Computed values

The (100) surface plane of Fe-Co-Pt-Ni compound FeCoPtNi (I-4m2) (d_slab = 3.7 Å) was studied in r²SCAN+rVV10 (remark: doubtful), where its spin polarisation near the Fermi level equals -74.19 %. Se substituting for C in Cr4AuGaC2 (P-6m2) (1 in 8) was studied in DFT (r2SCAN) (remark: doubtful), where its spin polarisation near the Fermi level equals -0.17 %, its net spin magnetic moment per cell equals 7.37 Bohr magnetons and its largest single-site spin moment (m_max) equals 2.685 Bohr magnetons. The (100) surface plane of Co-Ni-Cu compound CoNi3Cu2 (Pmn21) (d_slab = 3.7 Å) was studied in HSE03 (remark: doubtful), where its spin polarisation near the Fermi level equals -21.39 %. The (100) surface plane of calcium cobalt manganese germanide CaCoMnGe2 (I-4m2) (d_slab = 5.9 Å) was studied in GAM (remark: doubtful), where its spin polarisation near the Fermi level equals -26.94 %. the hcp Ni (11-20) surface (d_slab = 4.9 Å) was studied in DFT (PBEsol), where its spin polarisation near the Fermi level equals -86.81 % and its largest single-site spin moment (m_max) equals 0.788 Bohr magnetons. Within DFT (r2SCAN), a neutral vanadium-on-Hf antisite defect in Hf-V-Ga compound HfV2Ga4 (I4/mmm) (28-atom supercell) is found to have a spin polarisation near the Fermi level of 7.86 %. Li at the Fe position (LiFe) in L21 Co2FeSi (site fraction 1/8) was studied in DFT (r2SCAN) (remark: doubtful), where its spin polarisation near the Fermi level equals 70.39 %. Within DFT (r2SCAN), Mn at the vanadium position (Mn_V) in vanadium nickel selenide VNi3Se4 (P-43m) (site fraction 1/4) is found to have a spin polarisation near the Fermi level of -12.59 %, a net spin magnetic moment per cell of 3.999 Bohr magnetons and a largest single-site spin moment (m_max) of 3.081 Bohr magnetons. Within DFT (PBEsol), the (100) surface of Ho2SbO2 (I4/mmm) (3.8 Å film) (remark: doubtful) is found to have a spin polarisation near the Fermi level of -51.74 %. Within DFT (r2SCAN), a neutral Cu-on-Ni antisite in NiCu (P63/mmc) (36-atom cell) is found to have a spin polarisation near the Fermi level of -40.73 % and a largest single-site spin moment (m_max) of 0.349 Bohr magnetons. Within DFT (r2SCAN), the (001) surface plane of Mn-Au-Cu compound MnAu5Cu6 (Immm) (d_slab = 5.9 Å) (remark: doubtful) is found to have a spin polarisation near the Fermi level of 6.13 %. Within r²SCAN+rVV10, neutral interstitial F (F_i) in magnesium nickel oxide MgNi2O4 (Cmcm) (42-atom supercell) (remark: doubtful: the average over energy may be far from the value at the Fermi level itself, and can even change the other way) is found to have a spin polarisation near the Fermi level of 90.91 %. Within TM, Mo4GaS8 (F-43m) is found to have a spin polarisation near the Fermi level of -17.24 % and a largest single-site spin moment (m_max) of 0.206 Bohr magnetons. Within r²SCAN+rVV10, a neutral O vacancy in Mn7CdO12 (Im-3) (40-atom cell) (remark: doubtful: the average over energy may be far from the value at the Fermi level itself, and can even change the other way) is found to have a spin polarisation near the Fermi level of 82.21 %. Within DFT (r2SCAN), Ta at the Mn position (TaMn) in CuAu-I-type PtMn (site fraction 1/16) is found to have a spin polarisation near the Fermi level of -8.33 %, a net spin magnetic moment per cell of 4.825 Bohr magnetons and a largest single-site spin moment (m_max) of 4.159 Bohr magnetons. Within DFT (LDA), the copper titanium chromium sulfide Cu2Ti3CrS8 (R-3m) (remark: not the ground state; doubtful) is found to have a spin polarisation near the Fermi level of -0.42 %. Br at the Cl position (BrCl) (6-fold site) in lithium iron chloride Li6FeCl8 (Fm-3m) (6.25% Br-doped) was studied in DFT (r2SCAN), where its spin polarisation near the Fermi level equals -100 %, its net spin magnetic moment per cell equals 8 Bohr magnetons and its largest single-site spin moment (m_max) equals 3.602 Bohr magnetons. Within DFT (r2SCAN), P substituting for Sb (next to 3 Ni, 1 Rh and 6 Ti) in Ti2RhNiSb2 (R3m) (1 in 8) is found to have a spin polarisation near the Fermi level of 31.59 %, a net spin magnetic moment per cell of 3.289 Bohr magnetons and a largest single-site spin moment (m_max) of 1.279 Bohr magnetons. A neutral Ag vacancy (site 2 of 2) in Ag2MnAlS4 (I-4) (32-atom cell) was studied in DFT (PBEsol), where its spin polarisation near the Fermi level equals 98.09 %, its net spin magnetic moment per cell equals 15 Bohr magnetons and its largest single-site spin moment (m_max) equals 3.434 Bohr magnetons. Ta at the Ti position (TaTi) in Ti-Co-Ni compound Ti2Co3Ni (R-3m) (site fraction 1/8) was studied in r²SCAN+rVV10, where its spin polarisation near the Fermi level equals -24.54 %, its net spin magnetic moment per cell equals 11.44 Bohr magnetons and its largest single-site spin moment (m_max) equals 1.570 Bohr magnetons. Within DFT (r2SCAN), the (10-10) surface of Mn2ZnC (P63/mmc) (4.9 Å film) (remark: doubtful) is found to have a spin polarisation near the Fermi level of -45.39 %. Within DFT (PBEsol), the europium cadmium antimonide EuCd2Sb2 (P-3m1) is found to have a spin polarisation near the Fermi level of 93.88 % and a largest single-site spin moment (m_max) of 6.878 Bohr magnetons. Within DFT (PBEsol), the Ti-Co-Al compound Ti3Co8Al (Pmmm) is found to have a spin polarisation near the Fermi level of -10.37 % and a largest single-site spin moment (m_max) of 0.312 Bohr magnetons. The (110) surface plane of Sc-Co-Sn compound Sc5Co4Sn (P4/mmm) (d_slab = 6.5 Å) was studied in hybrid DFT (HSE06) (remark: doubtful), where its spin polarisation near the Fermi level equals -9.59 % and its largest single-site spin moment (m_max) equals 1.639 Bohr magnetons. Within DFT (r2SCAN), Ge substituting for Al (13-fold site) in Co3CuAl4 (P4/mmm) (1 in 16) is found to have a spin polarisation near the Fermi level of 2.51 % and a largest single-site spin moment (m_max) of 0.711 Bohr magnetons. Within DFT (r2SCAN), the (110) surface plane of Fe-Co-Pt-Ni compound Fe6CoPt2Ni (P4mm) (d_slab = 5.8 Å) (remark: doubtful) is found to have a spin polarisation near the Fermi level of -60.69 %. V substituting for Ti in HfTiSe3Te (P21/m) (1 in 4) was studied in r²SCAN+rVV10, where its spin polarisation near the Fermi level equals 36.87 %, its net spin magnetic moment per cell equals 1.605 Bohr magnetons and its largest single-site spin moment (m_max) equals 1.667 Bohr magnetons. Cu at the Pd position (CuPd) (next to 3 Co and 9 Pd) in Co-Pd-Ni compound Co2PdNi (P3m1) (12.5% Cu-doped) was studied in DFT (PBEsol), where its spin polarisation near the Fermi level equals -59.34 %, its net spin magnetic moment per cell equals 33.97 Bohr magnetons and its largest single-site spin moment (m_max) equals 1.792 Bohr magnetons. Within DFT (PBEsol), the (100) surface of ErFe2Si2 (I4/mmm) (7.8 Å film) is found to have a spin polarisation near the Fermi level of -74.51 % and a largest single-site spin moment (m_max) of 2.594 Bohr magnetons. Y at the Ca position (Y_Ca) in calcium vanadium oxide Ca6VO8 (Fm-3m) (site fraction 1/12) was studied in DFT (PBEsol), where its spin polarisation near the Fermi level equals 99.49 %, its net spin magnetic moment per cell equals 3 Bohr magnetons and its largest single-site spin moment (m_max) equals 1.171 Bohr magnetons. Br at the Te position (BrTe) (6-fold site) in a sheet of gadolinium telluride GdTe3 (site fraction 1/24) was studied in hybrid DFT (HSE06) (remark: doubtful), where its spin polarisation near the Fermi level equals 3.77 %. Within r²SCAN+rVV10, Au at the Ni position (AuNi) in Ni-In compound Ni3In (P63/mmc) (site fraction 1/18) (remark: doubtful) is found to have a spin polarisation near the Fermi level of -38.34 % and a net spin magnetic moment per cell of 3.961 Bohr magnetons.